First-principles data

At the r2SCAN meta-GGA level, Cl migration by the interstitial mechanism in NbN (space group P-6m2) (at rest Cl takes a site of N and pushes that atom out, at the highest saddle for diffusion along [001], Cl next to 3 N and 6 Nb) (remark: rough, from a coarse k-mesh) shows a relaxation volume ΔV_rel of 19.9 Å³.
At the r2SCAN meta-GGA level, F on N's site next to a vacancy of N in BN (space group F-43m) (in the lowest form on its migration path) (remark: the pair may not be bound; a rival form or path lies close; not checked against measurements) shows a relaxation volume in charge state +3 with the Fermi level at the valence band maximum of 3.9 Å³ and a relaxation volume of the defect with charge +3, electron chemical potential at the CBM of 5.5 Å³.
At the DD-r²SCAN level, a nitrogen–carbon defect pair (N_{O}–C_{O}) in corundum (Al2O3) (most stable configuration of each charge state) (remark: not checked against measurements) shows a relaxation volume in charge state -1 with the Fermi level at the valence band maximum of 7.5 Å³, a relaxation volume of the defect with charge -1, electron chemical potential at the CBM of -0.6 Å³, a strain derivative of the defect formation energy, dE_f/dε, for biaxial tension in the (001) plane, q = -1, E_F at the VBM of -371 meV/%, a strain derivative of the defect formation energy for uniaxial stress along [100] (tensile strain positive), charge state -1, E_F at the VBM, minimum over defect orientations of -169 meV/% and a max. dE_f/dε over orientations (uniaxial stress ∥ [100], tensile ε > 0, q = -1, E_F = E_VBM) of -81 meV/%.
According to HSE06 hybrid DFT, B on Mg's site next to Na on Mg's site in MgO (space group Fm-3m) (in its lowest form at each charge) (remark: not checked against measurements) has a relaxation volume in charge state +1 with the Fermi level at the valence band maximum of 9.0 Å³ and a relaxation volume of the defect with charge +1, electron chemical potential at the CBM of 19.4 Å³.
At the HSE06 hybrid DFT level, a vacancy–aluminum defect pair (v_{O}–Al_{Ge}) in hexagonal GeO2 (most stable configuration of each charge state) (remark: the pair may not be bound; not checked against measurements) shows a relaxation volume in charge state -1 with the Fermi level at the valence band maximum of -1.7 Å³, a relaxation volume of the defect with charge -1, electron chemical potential at the CBM of -10.6 Å³, a strain derivative of the defect formation energy, dE_f/dε, for biaxial tension in the (001) plane, q = -1, E_F at the VBM of -15 meV/%, a strain derivative of the defect formation energy for uniaxial stress along [100] (tensile strain positive), charge state -1, E_F at the VBM, minimum over defect orientations of -18 meV/% and a max. dE_f/dε over orientations (uniaxial stress ∥ [100], tensile ε > 0, q = -1, E_F = E_VBM) of 4 meV/%.
According to r2SCAN meta-GGA, I migration by the interstitial mechanism in OsAl (space group Pm-3m) (at rest I takes a site of Al and pushes that atom out, at the highest saddle for diffusion in three dimensions, I next to 3 Os and 6 Al, host Os displaced off the lattice sites) (remark: rough, from a coarse k-mesh) has a relaxation volume ΔV_rel of 36.7 Å³.
At the r2SCAN meta-GGA level, S on Si's site next to interstitial C in diamond cubic Si (space group Fd-3m) (in its lowest form at each charge) shows a relaxation volume in charge state +1 with the Fermi level at the valence band maximum of 6.3 Å³, a relaxation volume of the defect with charge +1, electron chemical potential at the CBM of 3.4 Å³, a min. slope of formation energy vs. (001) biaxial tensile strain across orientational variants of the defect, q = +1, E_F = VBM of -139 meV/%, a maximum dE_f/dε over defect orientations for biaxial tensile strain in the (001) plane, q = +1, E_F at the VBM of 134 meV/%, a strain derivative of the defect formation energy for uniaxial stress along [110] (tensile strain positive), charge state +1, E_F at the VBM, minimum over defect orientations of -76 meV/% and a max. dE_f/dε over orientations (uniaxial stress ∥ [110], tensile ε > 0, q = +1, E_F = E_VBM) of 86 meV/%.
According to r2SCAN meta-GGA, the bound Ar–vacancy pair, with the vacancy on the Si site, in orthorhombic TiSi2 (space group #70) (Ar adjacent to 5 Ti and 9 Si) (remark: rough, from a coarse k-mesh) has a relaxation volume ΔV_rel of 9.4 Å³.
According to HSE06 hybrid DFT, a nitrogen–copper defect pair (N_{O}–Cu_{Zn}) in wurtzite ZnO (space group #186) (most stable configuration of each charge state) (remark: not checked against measurements) has a relaxation volume in charge state +2 with the Fermi level at the valence band maximum of 18.5 Å³, a relaxation volume of the defect with charge +2, electron chemical potential at the CBM of 23.7 Å³, a strain derivative of the defect formation energy, dE_f/dε, for biaxial tension in the (001) plane, q = +2, E_F at the VBM of -303 meV/%, a strain derivative of the defect formation energy for uniaxial stress along [100] (tensile strain positive), charge state +2, E_F at the VBM, minimum over defect orientations of -92 meV/% and a max. dE_f/dε over orientations (uniaxial stress ∥ [100], tensile ε > 0, q = +2, E_F = E_VBM) of -71 meV/%.
According to r2SCAN meta-GGA, a vacancy–fluorine defect pair (v_{Cd}–F_{Te}) in cubic CdTe (most stable configuration of each charge state) (remark: not checked against measurements) has a relaxation volume in charge state +1 with the Fermi level at the valence band maximum of -7.1 Å³, a relaxation volume of the defect with charge +1, electron chemical potential at the CBM of 5.6 Å³, a min. slope of formation energy vs. (001) biaxial tensile strain across orientational variants of the defect, q = +1, E_F = VBM of -26 meV/%, a maximum dE_f/dε over defect orientations for biaxial tensile strain in the (001) plane, q = +1, E_F at the VBM of 87 meV/%, a strain derivative of the defect formation energy for uniaxial stress along [110] (tensile strain positive), charge state +1, E_F at the VBM, minimum over defect orientations of -17 meV/% and a max. dE_f/dε over orientations (uniaxial stress ∥ [110], tensile ε > 0, q = +1, E_F = E_VBM) of 82 meV/%.
At the HSE06 hybrid DFT level, a vacancy–titanium defect pair (v_{Ga}–Ti_{Ga}) in monoclinic Ga2O3 (most stable configuration of each charge state) (remark: not checked against measurements) shows a V_rel (q = 0) of -3.2 Å³.
At the r2SCAN meta-GGA level, the bound N–vacancy pair, with the vacancy on the Ta site, in hexagonal TaSi2 (space group #180) (N in 4-fold Si coordination) (remark: rough, from a coarse k-mesh) shows a relaxation volume ΔV_rel of -0.7 Å³.
According to DD-r²SCAN, a nitrogen–germanium defect pair (N_{O}–Ge_{La}) in hexagonal La2O3 (most stable configuration of each charge state) (remark: not checked against measurements) has a relaxation volume in charge state +2 with the Fermi level at the valence band maximum of -0.5 Å³, a relaxation volume of the defect with charge +2, electron chemical potential at the CBM of 0.4 Å³, a strain derivative of the defect formation energy, dE_f/dε, for biaxial tension in the (001) plane, q = +2, E_F at the VBM of 167 meV/%, a strain derivative of the defect formation energy for uniaxial stress along [100] (tensile strain positive), charge state +2, E_F at the VBM, minimum over defect orientations of -54 meV/% and a max. dE_f/dε over orientations (uniaxial stress ∥ [100], tensile ε > 0, q = +2, E_F = E_VBM) of 89 meV/%.
At the DD-r²SCAN level, tin-site osmium in rutile SnO2 (most stable configuration of each charge state) (remark: not checked against measurements) shows a relaxation volume in charge state +1 with the Fermi level at the valence band maximum of -4.3 Å³ and a relaxation volume of the defect with charge +1, electron chemical potential at the CBM of 4.4 Å³.
At the DD-r²SCAN level, Cl on C's site next to Ga on Si's site in 4H-SiC (space group P63mc) (in its lowest form at each charge) (remark: not checked against measurements) shows a V_rel (q = 0) of 15.4 Å³, a slope of the defect formation energy versus biaxial strain in the (001) plane (tensile positive) for charge state 0 of -473 meV/%, a strain derivative of the defect formation energy for uniaxial stress along [100] (tensile strain positive), charge state 0, minimum over defect orientations of -205 meV/% and a strain derivative of the defect formation energy for uniaxial stress along [100] (tensile strain positive), charge state 0, maximum over defect orientations of -156 meV/%.
At the DD-r²SCAN level, a sulfur–phosphorus defect pair (S_{Ge}–P_{Ge}) in Ge-I (most stable configuration of each charge state) shows a relaxation volume in charge state +1 with the Fermi level at the valence band maximum of 1.2 Å³, a relaxation volume of the defect with charge +1, electron chemical potential at the CBM of 9.0 Å³, a strain derivative of the defect formation energy, dE_f/dε, for biaxial tension in the (001) plane, q = +1, E_F at the VBM of -7 meV/%, a strain derivative of the defect formation energy for uniaxial stress along [110] (tensile strain positive), charge state +1, E_F at the VBM, minimum over defect orientations of -65 meV/% and a max. dE_f/dε over orientations (uniaxial stress ∥ [110], tensile ε > 0, q = +1, E_F = E_VBM) of 58 meV/%.
According to r2SCAN meta-GGA, off-center H_Al in tetragonal NbAl3 (space group #139) (Al sublattice 4d, Strukturbericht D0_22) (remark: another form may be the real one; another form has nearly the same energy) has a relaxation volume in a 256-site supercell of -2.7 Å³, a separation between the defect atom and its nearest Al neighbour of 2.09 Å and a QTAIM charge of the H defect atom of -0.63 e.
According to HSE06 hybrid DFT, a zinc–titanium defect pair (Zn_{Al}–Ti_{Al}) in w-AlN (most stable configuration of each charge state) (remark: not checked against measurements) has a V_rel (q = 0) of 6.3 Å³, a slope of the defect formation energy versus biaxial strain in the (001) plane (tensile positive) for charge state 0 of -155 meV/% and a ∂E_form/∂ε for [100] uniaxial loading with free lateral relaxation, tensile strain positive, charge 0 of -55 meV/%.
At the DD-r²SCAN level, Sb on In's site in zinc-blende InP (space group F-43m) (in its lowest form at each charge) shows a relaxation volume in charge state +1 with the Fermi level at the valence band maximum of 8.5 Å³, a relaxation volume of the defect with charge +1, electron chemical potential at the CBM of 22.6 Å³, a strain derivative of the defect formation energy, dE_f/dε, for biaxial tension in the (001) plane, q = +1, E_F at the VBM of -35 meV/% and a strain derivative of the defect formation energy under uniaxial tension along [110], charge state +1, Fermi level at the VBM of -17 meV/%.
At the HSEsol level, a niobium–indium defect pair (Nb_{Hf}–In_{Hf}) in monoclinic HfO2 (most stable configuration of each charge state) (remark: not checked against measurements) shows a relaxation volume in charge state -1 with the Fermi level at the valence band maximum of 3.6 Å³ and a relaxation volume of the defect with charge -1, electron chemical potential at the CBM of 1.7 Å³.
At the r2SCAN meta-GGA level, Mg on Al's site next to a vacancy of Al in rhombohedral LaAlO3 (space group R-3c) (in its lowest form at each charge) (remark: rough, as the host's stress is far from linear; not checked against measurements) shows a relaxation volume in charge state -2 with the Fermi level at the valence band maximum of 12.7 Å³, a relaxation volume of the defect with charge -2, electron chemical potential at the CBM of 14.6 Å³, a strain derivative of the defect formation energy, dE_f/dε, for biaxial tension in the (001) plane, q = -2, E_F at the VBM of -330 meV/%, a strain derivative of the defect formation energy for uniaxial stress along [100] (tensile strain positive), charge state -2, E_F at the VBM, minimum over defect orientations of -103 meV/% and a max. dE_f/dε over orientations (uniaxial stress ∥ [100], tensile ε > 0, q = -2, E_F = E_VBM) of -48 meV/%.
At the HSE06 hybrid DFT level, oxygen at an interstitial site in sphalerite ZnTe (in the lowest-lying minimum on its diffusion path) (remark: not checked against measurements) shows a relaxation volume in charge state -2 with the Fermi level at the valence band maximum of 10.6 Å³ and a relaxation volume of the defect with charge -2, electron chemical potential at the CBM of -24.4 Å³.
At the r2SCAN meta-GGA level, chlorine at an interstitial site in cubic TiC (space group #225) (other low-energy position, Cl in place of a host C pushed off-site, Cl neighbors Ti ×6 and C ×5, Cl offset 0.05 Å from the nearest regular C lattice site) (remark: rough, from a coarse k-mesh) shows a relaxation volume ΔV_rel of 19.0 Å³.
At the r2SCAN meta-GGA level, the bound P–vacancy pair, with the vacancy on the Ti site, in tetragonal AlTiN2 (space group #141) (P coordinated to 3 N, one Al atom shifted from its own site onto the Ti sublattice) (remark: rough, from a coarse k-mesh) shows a relaxation volume ΔV_rel of 2.4 Å³.